HSE06 + spin-orbit coupling gives the Ga_Si impurity at film site 1 in wide sample 9 of the Si/a-Ti0.50Si0.50 interface (local coordination 2 Ti + 2 Si) a ΔE_seg (bulk reference) of -1.36 eV and a change in electron barrier height (ΔΦ_B,n) of 0.042 eV.

the mean of r2SCAN and BEEF-vdW predicts that the monolayer Pd/Ru(0001) surface with oxygen adsorbed from 1 L of O2 at 700 K has a differential E_ads(O) at final coverage of -0.77 eV and an average adsorption energy per O atom of -0.76 eV.